According to DFT-r2SCAN, Ba2AgZn3 (Fmmm) has a Bader volume averaged over Ba sites of 29.9 Å³, a Bader volume averaged over Ag sites of 31.2 Å³ and a Bader volume averaged over Zn sites of 27.0 Å³.
According to DFT-r2SCAN, Ba2IrAu3Sn4 (P-4m2) has an E_f of -0.56 eV/atom.